DFT results

When SmCoGa2 in Cmmm, No. 65 is calculated with DFT-r2SCAN, the total magnetization excluding 4f moments is 0.00 μB per formula unit.
We ran r2SCAN+U on quadruple perovskite PrCu3Mn4O12 (remark: 4f levels left out) and found that its total magnetization excluding 4f moments is 10.00 μB per formula unit, its magnetization μ₀M without 4f moments is 0.60 T and its spin polarization P at EF (%, excl. 4f moments) is 100.
We ran DFT-r2SCAN on ErCo4B4 in P42/nmc, No. 137 and found that its total magnetization excluding 4f moments is 0.00 μB per formula unit.
When Pr7Ni2Si5 in Pnma is calculated with DFT-r2SCAN, the total magnetization excluding 4f moments is 1.24 μB per formula unit, the magnetization μ₀M without 4f moments is 0.042 T and the spin polarization P at EF (%, excl. 4f moments) is 28.
When PmMo3(BO3)4 in R32 is calculated with r2SCAN+U, the total magnetization excluding 4f moments is 0.00 μB per formula unit.
When TbCo2In in Pmma, No. 51 is calculated with DFT-r2SCAN, the total magnetization excluding 4f moments is 0.00 μB per formula unit.
When PrMnSi in P4/nmm, No. 129 is calculated with DFT-r2SCAN, the total magnetization excluding 4f moments is 0.66 μB per formula unit, the magnetization μ₀M without 4f moments is 0.12 T and the spin polarization P at EF (%, excl. 4f moments) is -13.
We ran r2SCAN+rVV10 on Ho6FeSb2 in P-62m, No. 189 and found that its total magnetization excluding 4f moments is 0.12 μB per formula unit, its magnetization μ₀M without 4f moments is 0.006 T and its spin polarization P at EF (%, excl. 4f moments) is 30.
We ran r2SCAN+rVV10 on Rb2Tm2PuS6 in C2/m and found that its total magnetization excluding 4f moments is 0.00 μB per formula unit.
When BaTbMn2O6 in Cmmm is calculated with r2SCAN+U (remark: 4f levels left out), the total magnetization excluding 4f moments is 7 μB per formula unit, the magnetization μ₀M without 4f moments is 0.70 T and the spin polarization P at EF (%, excl. 4f moments) is 100.
We ran DFT-r2SCAN on DyFeGe2 in P21/m, No. 11 and found that its total magnetization excluding 4f moments is 0.00 μB per formula unit.
We ran DFT-r2SCAN on SmMnSi2 in Cmcm and found that its total magnetization excluding 4f moments is 0.00 μB per formula unit.
When Ho2CuGe4O12 in P-1, No. 2 is calculated with DFT-r2SCAN, the total magnetization excluding 4f moments is 1 μB per formula unit and the magnetization μ₀M without 4f moments is 0.047 T.
We ran r2SCAN+rVV10 on K3Er3NpS8 in R-3m, No. 166 and found that its total magnetization excluding 4f moments is 0.00 μB per formula unit.
When NdFe2Ge2 in I4/mmm is calculated with DFT-r2SCAN, the total magnetization excluding 4f moments is 5.36 μB per formula unit, the magnetization μ₀M without 4f moments is 0.71 T and the spin polarization P at EF (%, excl. 4f moments) is -28.
We ran DFT-r2SCAN on Nd3BeCrS7 in P63 and found that its total magnetization excluding 4f moments is 0.00 μB per formula unit.